* BaSrCu2O8 (P1, No. 1): r²SCAN heat of formation -1.30 eV/atom
* Ni8Cu (I4/mmm), (110) surface, 5.2 Å film: GGA-PBEsol electronic density of states near the Fermi level (within about 0.2 eV) 1.601 states/eV per atom, spin polarization near E_F -73.76 %, maximum local spin moment 0.756 μ_B
* InGaAl3Sb5 (Imm2, No. 44): HSEsol calculated maximum gap around the Fermi energy 1.223 eV, calculated HOMO-LUMO gap 1.223 eV
* In5PAsSb3 (Imm2), (010) surface, 6.7 Å film: optPBE-vdW (remark: doubtful: it includes the strain energy of another functional's geometry) surface energy 0.51 J m⁻²